## CSi3 (P3m1, No. 156)
GFN1-xTB (tight binding) results
lowest zone-center optical phonon frequency (negative if imaginary): 126.3 cm-1

## SnSSe (R3m, No. 160), uniaxial [1-100] strain of -0.8%
GGA-PBE results
strain energy: 0.306 meV per atom
uniaxial stress (tension positive): -0.458 GPa